Computed values

Formula  Space group  Theory  Remark  Energy of formation [eV/atom]
C4VMo7  No. 156  r2SCAN  -  -0.2
BeCu2SnTe4  No. 121  HSE06  -  -0.3
CuScAl4O8  No. 160  SevenNet-0 (machine-learned potential)  -  -2.7
MoIrPt  No. 107  HSE06  doubtful: it includes the strain energy of another functional's geometry  -0.3